{"formula": "amorphous InGaZnO4 generated with a cooling rate of 270 K/ps", "case": "O atom (bonded to 1 In, 2 Ga and 1 Zn; 3.58 Å from the defect) at an O vacancy (charge 0; the missing O was bonded to 1 In, 2 Ga and 1 Zn; nearest metals Ga at 1.5 Å, Zn at 1.7 Å, Ga at 2.4 Å, In at 2.5 Å and In at 3.5 Å)", "xc": "HSE06 on r2SCAN geometries", "remark": "such values missed their lab check; a learned potential made the glass", "¹⁷O quadrupole coupling constant (C_Q) [MHz]": -2.41}
{"formula": "amorphous SiO2 with 4.1 OH per nm², carrying the product of O-H* + WF6 → O-WF5* + HF", "case": "H2 adsorbed, 1.45 nm² cell", "xc": "transition-state theory on optB88-vdW//r2SCAN+rVV10", "remark": "not checked against measurements; one patch of a glass that a learned potential made; the reference surface relaxed to a lower form; the slab has a lower form", "log10[k_des,mol (s⁻¹)] at 150 °C": 12.7, "log10[k_des,mol (s⁻¹)] at 250 °C": 12.7, "log10[k_des,mol (s⁻¹)] at 350 °C": 12.7, "log10[k_des,mol (s⁻¹)] at 450 °C": 12.6}